Crystal	Symmetry	Theory	Result
Ti3NbPd12	P4/mmm	r2SCAN	3d-projected electron count per Ti site in the occupied bands 2.6; EF-referenced center of mass of the occupied Ti 3d partial DOS -3.02 eV; 4d-projected electron count per Nb site in the occupied bands 4.0; EF-referenced center of mass of the occupied Nb 4d partial DOS -3.56 eV; 4d-projected electron count per Pd site in the occupied bands 9.3; EF-referenced center of mass of the occupied Pd 4d partial DOS -3.87 eV
Cs3PaU2O9	P-3m1	r2SCAN	6d-projected electron count per U site in the occupied bands 1.6; mean energy of the filled uranium 6d states measured from the valence band edge -4.21 eV; 5f-projected electron count per U site in the occupied bands 2.6; mean energy of the filled uranium 5f states measured from the valence band edge -1.80 eV; 2p-projected electron count per O site in the occupied bands 4.7; mean energy of the filled oxygen 2p states measured from the valence band edge -3.03 eV
La2(CN2)NI	Cmmm	r2SCAN	5d-projected electron count per La site in the occupied bands 1.5; mean energy of the filled lanthanum 5d states measured from the valence band edge -2.74 eV; 4f-projected electron count per La site in the occupied bands 0.2; mean energy of the filled lanthanum 4f states measured from the valence band edge -1.55 eV; 2p-projected electron count per C site in the occupied bands 1.9; mean energy of the filled carbon 2p states measured from the valence band edge -5.50 eV
Ti2GaB2	Cmmm	r2SCAN	2p-projected electron count per B site in the occupied bands 2.6; EF-referenced center of mass of the occupied B 2p partial DOS -4.83 eV
C19H21NO3	P1	r2SCAN+rVV10	2p-projected electron count per C site in the occupied bands 2.8; mean energy of the filled carbon 2p states measured from the valence band edge -4.68 eV; 1s-projected electron count per H site in the occupied bands 0.7; mean energy of the filled hydrogen 1s states measured from the valence band edge -5.34 eV; 2p-projected electron count per O site in the occupied bands 4.5; mean energy of the filled oxygen 2p states measured from the valence band edge -3.70 eV
Ba3Sc2O5I2	I4/mmm	r2SCAN+rVV10	5p-projected electron count per Ba site in the occupied bands 5.9; mean energy of the filled barium 5p states measured from the valence band edge -10.96 eV; 3d-projected electron count per Sc site in the occupied bands 1.3; mean energy of the filled scandium 3d states measured from the valence band edge -2.31 eV; 2p-projected electron count per O site in the occupied bands 5.2; mean energy of the filled oxygen 2p states measured from the valence band edge -1.79 eV
C8H5F6NO4S2	Fdd2	r2SCAN+rVV10	2p-projected electron count per C site in the occupied bands 2.5; mean energy of the filled carbon 2p states measured from the valence band edge -4.50 eV; 1s-projected electron count per H site in the occupied bands 0.7; mean energy of the filled hydrogen 1s states measured from the valence band edge -4.88 eV; 2p-projected electron count per O site in the occupied bands 4.7; mean energy of the filled oxygen 2p states measured from the valence band edge -3.77 eV
Sc2Ti2BiSb	I4mm	r2SCAN	3d-projected electron count per Sc site in the occupied bands 2.0; EF-referenced center of mass of the occupied Sc 3d partial DOS -1.72 eV; 3d-projected electron count per Ti site in the occupied bands 3.0; EF-referenced center of mass of the occupied Ti 3d partial DOS -1.26 eV; 6s-projected electron count per Bi site in the occupied bands 1.6; EF-referenced center of mass of the occupied Bi 6s partial DOS -11.79 eV
YFe4P12	Im-3	r2SCAN	4d-projected electron count per Y site in the occupied bands 2.2; EF-referenced center of mass of the occupied Y 4d partial DOS -4.21 eV; 3d-projected electron count per Fe site in the occupied bands 7.1; EF-referenced center of mass of the occupied Fe 3d partial DOS -1.40 eV; 3p-projected electron count per P site in the occupied bands 3.4; EF-referenced center of mass of the occupied P 3p partial DOS -3.95 eV
W2RhIr2B5	Imm2	r2SCAN	5d-projected electron count per W site in the occupied bands 4.8; EF-referenced center of mass of the occupied W 5d partial DOS -3.97 eV; 4d-projected electron count per Rh site in the occupied bands 8.2; EF-referenced center of mass of the occupied Rh 4d partial DOS -3.52 eV; 5d-projected electron count per Ir site in the occupied bands 7.7; EF-referenced center of mass of the occupied Ir 5d partial DOS -4.16 eV
BaCa2Zn2Ge2	R-3m	r2SCAN	5p-projected electron count per Ba site in the occupied bands 6.0; EF-referenced center of mass of the occupied Ba 5p partial DOS -14.36 eV; 3d-projected electron count per Zn site in the occupied bands 10; EF-referenced center of mass of the occupied Zn 3d partial DOS -8.06 eV; 4s-projected electron count per Ge site in the occupied bands 1.7; EF-referenced center of mass of the occupied Ge 4s partial DOS -8.98 eV
Li2Mn2OF6	P-1	r2SCAN+U	3d-projected electron count per Mn site in the occupied bands 4.8; mean energy of the filled manganese 3d states measured from the valence band edge -3.43 eV; 2p-projected electron count per O site in the occupied bands 5.0; mean energy of the filled oxygen 2p states measured from the valence band edge -3.18 eV; 2p-projected electron count per F site in the occupied bands 5.7; mean energy of the filled fluorine 2p states measured from the valence band edge -3.70 eV